Calculated properties

According to GGA-PBEsol, the band of the Si-Cl stretch of Cl bonded to Si (one mode per cell) at the reacting site after the step SiH2Cl2(g) → SiH2Cl* + Cl* (at two bonded surface atoms (bare Ge and bare Ge)) on otherwise H-terminated Si(110) (cell area 1.3 nm²) (remark: not checked against measurements; the product may have lower forms) has an out-of-plane IR intensity per cell of 25 km/mol.
According to rev-vdW-DF2, the band of the antisymmetric N-H stretch of weakly hydrogen-bonded NH2 bonded to Si (mixed with the symmetric N-H stretch of hydrogen-bonded NH2 bonded to Si; one mode per cell) on amorphous Si<sub>3</sub>N<sub>4</sub> with surface NH<sub>2</sub> (4.3 nm⁻²) and NH (4.3 nm⁻²) (cell area 1.2 nm²) (remark: not checked against measurements; one small patch, and a learned potential made the glass) has an out-of-plane IR intensity per cell of 2.8 km/mol.